SrPbZrHfO6 [I-4] was studied in r²SCAN (remark: doubtful: it includes the strain energy of another functional's geometry), where its formation energy per atom equals -3.24 eV atom⁻¹.

Ba2SnTiO6 [Amm2] was studied in GGA-PBEsol, where its formation energy per atom equals -2.80 eV atom⁻¹.

Within GGA-PBEsol, In2AlAs2Sb [P3m1] is found to have a formation energy per atom of -0.15 eV atom⁻¹.

Within GGA-PBE, a 2D slab of WMoTe4 (remark: doubtful: it includes the strain energy of another functional's geometry) is found to have a formation energy per atom of -0.18 eV atom⁻¹.

Bi2RuScO6 [R3] was studied in DFT-LDA (remark: doubtful: it includes the strain energy of another functional's geometry), where its formation energy per atom equals -1.98 eV atom⁻¹.

Within GGA-PBEsol, Fe2ZrSi2 [I4/mmm] is found to have a formation energy per atom of -0.75 eV atom⁻¹.

Mn3NiSn2O8 [Imma] was studied in PBE+U, where its formation energy per atom equals -1.88 eV atom⁻¹.

RuWCN [P3m1] was studied in GGA-PBEsol, where its formation energy per atom equals 0.04 eV atom⁻¹.

WNbS4 [P-6m2] was studied in MACE-MPA-0 (machine-learned potential) (remark: doubtful: it includes the strain energy of another functional's geometry), where its formation energy per atom equals -0.89 eV atom⁻¹.

In3Ga2AlSb6 [Cm] was studied in PBE+D3 (remark: doubtful: it includes the strain energy of another functional's geometry), where its formation energy per atom equals -0.12 eV atom⁻¹.

Within GGA-PBE, CaLaCu4Ge4 [C2/m] is found to have a formation energy per atom of -0.47 eV atom⁻¹.

Within r²SCAN, Cd3Se2Te [P3m1] (P3m1 order with 33% unlike pairs) is found to have a formation energy per atom of -0.67 eV atom⁻¹.

Sc4GaN5 [C2/m] was studied in PET-MAD-S 1.6 (machine-learned potential), where its formation energy per atom equals -1.80 eV atom⁻¹.

Within GGA-PBEsol, Ga5AlAs6 [R3] is found to have a formation energy per atom of -0.32 eV atom⁻¹.

CaCdCl4 [C2/m] was studied in PBE+D3(BJ), where its formation energy per atom equals -1.87 eV atom⁻¹.

CdB4Ga [Pmmm] was studied in r²SCAN, where its formation energy per atom equals 0.49 eV atom⁻¹.

Within MACE-MPA-0 (machine-learned potential), cubic AlBiO3 is found to have a formation energy per atom of -2.16 eV atom⁻¹.

Within r²SCAN, WVN2 [P3m1] is found to have a formation energy per atom of -0.61 eV atom⁻¹.

Within GGA-PBEsol, ZrSi4Ge5 [Imm2] is found to have a formation energy per atom of 0.17 eV atom⁻¹.

NbMo3S7Se [P3m1] was studied in GGA-PBEsol (remark: doubtful: it includes the strain energy of another functional's geometry), where its formation energy per atom equals -0.96 eV atom⁻¹.

Within GGA-PBEsol, RbCeOSe [Pmm2] is found to have a formation energy per atom of -1.82 eV atom⁻¹.

Within GGA-PBE, MgZn4S5 [I-4m2] is found to have a formation energy per atom of -0.92 eV atom⁻¹.

Within GGA-PBE, InGa5PAs5 [P3m1] is found to have a formation energy per atom of -0.32 eV atom⁻¹.

Within optB86b-vdW, PbCaSn2O6 [P4/mmm] (remark: doubtful: it includes the strain energy of another functional's geometry) is found to have a formation energy per atom of -1.94 eV atom⁻¹.